monoclinic hafnium dioxide, (W_Hf–V_Hf) defect complex, N↑ − N↓ equivalent to 1 μB at q = -1 and 0 μB at q = -2 by r2SCAN meta-GGA (remark: one charge is never the lowest (negative U); the host also self-traps holes; from an extrapolated curve; such barriers missed their lab check, and real ones can be far lower) → classical thermal barrier for hole capture from the 1D configuration-coordinate model, starting charge state -2 0.04 eV, Marcus-theory energy barrier to hole capture, initial charge -2 0.06 eV
β-gallia, Au_Ga center, Ga site with 6 O ligands, mean bond length 2.00 Å, net spin moment 0 μB when the charge is 0 and 1 μB when it is -1 by r2SCAN meta-GGA (remark: the host also self-traps holes; such barriers missed their lab check, and real ones can be far lower) → classical thermal barrier for hole capture from the 1D configuration-coordinate model, starting charge state -1 0.48 eV, Marcus-theory energy barrier to hole capture, initial charge -1 0.32 eV
wurtzite BeO (space group P63mc), vacancy of O, net spin 1 μB at charge +1 and 0 μB at charge 0 by DD-r²SCAN (remark: such barriers missed their lab check, and real ones can be far lower) → classical thermal barrier for hole capture from the 1D configuration-coordinate model, starting charge state 0 1.64 eV, Marcus-theory energy barrier to hole capture, initial charge 0 1.66 eV
ordered Hf₀.₅Zr₀.₅O₂ (space group #7), Ag_Hf center, N↑ − N↓ equivalent to 1 μB at q = -2 and 0 μB at q = -3 by r2SCAN meta-GGA (remark: the host also self-traps holes; from an extrapolated curve; such barriers missed their lab check, and real ones can be far lower) → classical thermal barrier for hole capture from the 1D configuration-coordinate model, starting charge state -3 0.61 eV
corundum (aluminium oxide), (N_O–V_O) defect complex, spin magnetic moments of 1 and 0 μB in charge states +2 and +1, respectively, metastable in charge state +2 by DD-r²SCAN (remark: such barriers missed their lab check, and real ones can be far lower) → classical thermal barrier for hole capture from the 1D configuration-coordinate model, starting charge state +1 0.27 eV, Marcus-theory energy barrier to hole capture, initial charge +1 0.23 eV
indium gallium zinc oxide (InGaZnO₄) (space group #10), (N_O–Si_Ga) defect complex, cation-ordered structure, O site coordinated by 2 Ga + 2 Zn (mean distance 2.03 Å), total magnetic moment 1 μB for q = +3 and 0 μB for q = +2 by r2SCAN meta-GGA (remark: the pair isn't bound at some charges; one charge would lose its carrier to a band; from an extrapolated curve; such barriers missed their lab check, and real ones can be far lower) → classical barrier for electron capture at charge state +3 (configuration-coordinate diagram) 0.07 eV, activation barrier for capture of an electron at charge +3, Marcus model 0.11 eV, Marcus-theory energy barrier to hole capture, initial charge +2 0.49 eV
monoclinic zirconium oxide (space group #14), N_O center, 3-fold Zr-coordinated O site, mean distance 2.09 Å, total magnetic moment 1 μB for q = +2 and 0 μB for q = +1, metastable configuration for q = +1 by DD-r²SCAN (remark: it has rearranged away from the named sites; one charge is never the lowest (negative U); such barriers missed their lab check, and real ones can be far lower) → classical barrier for electron capture at charge state +2 (configuration-coordinate diagram) 2.27 eV, activation barrier for capture of an electron at charge +2, Marcus model 0.57 eV
Si2N2O (space group Cmc21), O on N's site, net spin 1 μB at charge -2 and 0 μB at charge -3 by HISS (remark: one charge is never the lowest (negative U); one vibration describes it poorly; such barriers missed their lab check, and real ones can be far lower) → classical barrier for electron capture at charge state -2 (configuration-coordinate diagram) 0.16 eV, activation barrier for capture of an electron at charge -2, Marcus model 0.11 eV
diamond-cubic germanium, (S_Ge–Sn_Ge) defect complex, N↑ − N↓ equivalent to 1 μB at q = +1 and 0 μB at q = 0 by DD-r²SCAN (remark: it has rearranged away from the named sites; one vibration describes it poorly; such barriers missed their lab check, and real ones can be far lower) → classical thermal barrier for hole capture from the 1D configuration-coordinate model, starting charge state 0 0.03 eV
α-quartz germanium oxide, B_Ge center, N↑ − N↓ equivalent to 1 μB at q = 0 and 0 μB at q = -1 by DD-r²SCAN (remark: the carrier changes its orbital on the way; one vibration describes it poorly; from an extrapolated curve; such barriers missed their lab check, and real ones can be far lower) → classical barrier for electron capture at charge state 0 (configuration-coordinate diagram) 1.58 eV
wurtzite ZnO (space group P63mc), As on O's site, net spin 1 μB at charge +4 and 0 μB at charge +3 by HSE06 hybrid DFT (remark: it has rearranged away from the named sites; one charge is never the lowest (negative U); the same atoms are lower as another defect; an unsure charge correction; from an extrapolated curve; such barriers missed their lab check, and real ones can be far lower) → classical barrier for electron capture at charge state +4 (configuration-coordinate diagram) 0.34 eV
zinc-blende InP (space group F-43m), P on In's site, net spin 1 μB at charge +1 and 0 μB at charge 0, in a metastable form at charge 0 by r2SCAN meta-GGA (remark: such barriers missed their lab check, and real ones can be far lower) → classical barrier for electron capture at charge state +1 (configuration-coordinate diagram) 0.00 eV, activation barrier for capture of an electron at charge +1, Marcus model 0.00 eV, classical thermal barrier for hole capture from the 1D configuration-coordinate model, starting charge state 0 0.81 eV, Marcus-theory energy barrier to hole capture, initial charge 0 0.65 eV